r2SCAN run on zinc orthosilicate (1 1 0) (space group No. 122) finished: ionization potential (IP) = 7.93 eV